[DFT-PBEsol] asymmetric coincidence-site-lattice boundary Σ23 (5 -14 3)/(-5 -13 6) in bcc Mo, misoriented by 40.5°, with interstitial C, MLIP stability rank 34/82 (rank 1 most stable), solute coverage 0.66 atoms/nm² (remark: not checked against measurements): binding energy relative to the solute's most stable bulk Mo site, negative when bound = -1.46 eV